Computed values

With r2SCAN, we obtain for the (0001) surface plane of Mg<sub>2</sub>YAs<sub>2</sub> in P-3m1 (film thickness 13.7 Å) a specific surface energy of 0.71 J/m^2.

Calculations on the (1 1 0) surface plane of Ti<sub>2</sub>MoMn<sub>3</sub> in P4/mmm (film thickness 8.3 Å) with r2SCAN (remark: doubtful) yield a specific surface energy of 2.26 J/m^2.